[r²SCAN+rVV10] PdNa₂H₂ [I4/mmm]: elastic shear modulus = 21 GPa, elastic modulus = 51 GPa
[the Bethe-Salpeter equation for an X-ray absorption spectrum (on r²SCAN's bands)] CdZn3S4 [I-42m]: BSE absorption cross-section at the first S K-edge peak = 0.31 Mb
[HSE06 with independent particles, at long wavelengths] SnMgLa₂O₆ [P2₁/c]: static-limit birefringence Δn(0) at the HSE06 independent-particle level = 0.026, zero-frequency refractive index n(0) from HSE06 bands in the IPA = 1.95
[r²SCAN+rVV10] TlSeS [C2], (001) surface: surface energy per unit area = 0.3 J m⁻²
[DFT (r2SCAN)] Ti4NbC4 [I4/m]: phonon contribution to the resistivity at T = 300 K along the best-conducting axis = 28.18 μΩ-cm
[DFT (r2SCAN)] Lu₄S₃ [R3̄m]: ρ(300 K) = 66 μΩ-cm
[DFT (PBEsol)] Pt₃Fe₁₃ [Amm2]: average phonon-limited current spin polarization = 93 %, largest phonon-limited transport spin polarisation along any direction = 95 %, abs(mean current spin polarization), e–ph scattering only = 93 %, phonon contribution to the resistivity at T = 300 K along the best-conducting axis = 7.94 μΩ-cm
[r²SCAN+U] MnCa₅O₆ [C2/m]: elastic shear modulus = 76 GPa, elastic modulus = 189 GPa
[DFT (r2SCAN)] BiAl₈As₇ [F4̄3m], (100) surface: surface energy per unit area = 1.0 J m⁻²
[phonons alone in r²SCAN, at 300 K] Sc₃SeS₂ [P6₃mc], spin-orbit: if heavy: intrinsic (phonon-limited) resistivity ρ at 300 K = 51.62 μΩ-cm, conduction-electron mean free path at 300 K calculated with r2SCAN plus any correction for spin-orbit interaction = 3.3 nm
[DFT (r2SCAN)] TaGa₃Ba₃Si₂O₁₄ [P321], (022̄1) surface (remark: may be polar): surface energy per unit area = 1.2 J m⁻²
[Boltzmann equation in r²SCAN, with Cd's mass set to 76.7] SnCdAsP [I2₁2₁2₁], temperature: 300, mass of: Cd, mass: 76.7: share of κ_lat due to interband phonon tunnelling at 300 K (r2SCAN, Boltzmann equation, mass substitution on one element) = 0.62 %, four-phonon scattering fraction for heat-carrying modes at 300 K from the Boltzmann transport equation with r2SCAN and an altered atomic mass for one element = 16.7 %, κ-weighted median phonon MFP at 300 K with mass substitution on one element (Boltzmann transport, r2SCAN meta-GGA) = 404.2 nm, κ_L along a at 300 K (BTE, r2SCAN, one element's mass modified) = 12.65 W m⁻¹ K⁻¹, κ_L along b at 300 K (r2SCAN, phonon BTE, modified mass for one element) = 13.83 W m⁻¹ K⁻¹, phonon thermal conductivity in the c direction at 300 K from the BTE with r2SCAN force constants and one element assigned a different mass = 13.20 W m⁻¹ K⁻¹
[Boltzmann equation in PET-OMat, on a structure that the potential relaxed and DFT didn't] Li₄Co₃FeP₄O₁₆ [Pm], temperature: 300: phonon ⟨Γ/ω⟩ at 300 K (MLIP, BTE) = 6.31 %, wave-like tunneling fraction of κ_L at 300 K from the Boltzmann transport equation with a machine learning potential = 23.66 %, relative contribution of four-phonon processes to the scattering of heat-carrying modes at 300 K, from the Boltzmann transport equation with a machine-learned potential = 10.9 %, MLIP-BTE mean free path Λ_50 at 50% thermal conductivity accumulation at 300 K = 9.0 nm
[r²SCAN with independent particles and HSE06's gap, where absorption reaches 1 per μm] spinel Ga₂ZnO₄, gap: HSE06, wavelength: 589, thickness: 500 (remark: by direct transitions alone, 0.21 eV above the indirect gap): absorption onset (α = 1 μm⁻¹) = 4.69 eV
[r²SCAN+D4] ε-V₄Ag₂O₁₁ [C2/m]: ρ_calc = 4.93 g cm⁻³, energy relative to the most stable decomposition products = 1 meV/atom
[hybrid DFT (HSE06)] InSeO₄H [P1̄]: total magnetic moment per atom = 0.0 μB/atom
[r²SCAN+rVV10, for the best-conducting or the mean polarisation] HgPm₄S₂ [R3̄m] (remark: above a zero of ε1 at 0.46 eV that is too damped to count): energy of the lowest-lying plasmon mode for the most conducting or the mean polarization = 12.97 eV
[DFT (r2SCAN)] Pr₄Pb₂Cl₃ [P3̄m1]: clean-limit coherence length (r2SCAN) = 521 nm, λ_L (clean limit, r2SCAN) = 117 nm, r2SCAN product λ⟨ω²⟩ of EPC constant and mean square phonon frequency = 62 meV², logarithmic average phonon frequency ω_log in r2SCAN = 8.9 meV
[r²SCAN+rVV10] BeLiAs [P4/nmm], (001) surface: surface energy per unit area = 0.5 J m⁻²
[DFT (r2SCAN)] AlZnNi₃Y [P6̄2m]: total magnetic moment per atom = 0.0 μB/atom
[hybrid DFT (HSE06)] Au₂BeSiTe₄ [I4̄]: calculated direct band gap = 1.04 eV
[DFT (r2SCAN)] Al₂AuTh [Cmcm]: total magnetic moment per atom = 0.0 μB/atom
[r²SCAN+rVV10] OsGd₂ [I4/mmm]: formation energy per atom = -0.1 eV per atom
[Boltzmann transport at a constant relaxation time (r²SCAN's bands fitted to HSE06's, with spin-orbit coupling)] Zn₂MgTe₃ [Imm2], temperature: 900, bands: hse06, doping: 20: n-type Seebeck coefficient S (CRTA, n = 10²⁰ cm⁻³, T = 900 K) = -151 uV/K, electron conductivity effective mass m*_c (n = 10²⁰ cm⁻³, T = 900 K) = 0.26 m0, n-type N_v*K* at 900 K and a carrier density of 10²⁰ cm⁻³ = 2.3, power factor S²σ at optimal electron doping at 900 K for a relaxation time of 10 fs = 60.9 μW/(cm K²), maximum n-type power factor along the best axis at 900 K (τ = 10 fs) = 94.1 μW/(cm K²), n-type power factor anisotropy at 900 K (best-axis peak over worst-axis value at the same doping) = 2.1